First-principles data

## hydroxyl-terminated monoclinic HfO$_2$ ($\bar{1}$11) (terminal OH: 2.3 nm⁻², bridging OH: 2.3 nm⁻², H$_2$O: 2.3 nm⁻²), C atom (bonded to O and 2 C; one of 2 alike) of intact adsorbed acetylacetone (enol), surface coverage 0.76 nm⁻²
r2SCAN ΔSCF on r2SCAN+rVV10 geometries results
remark: not checked against measurements; at best metastable, as a reacted form is lower; less sure, as electrons probably drifted into a level that the hole pulls down
core-level C 1s binding-energy shift (relative to C bonded to O and 2 C in gaseous Hacac, C-O 1.25 Å, C-C 1.43 to 1.50 Å): -0.09 eV
final-state (screening) part of the C 1s shift (relative to C bonded to O and 2 C in gaseous Hacac, C-O 1.25 Å, C-C 1.43 to 1.50 Å): -1.45 eV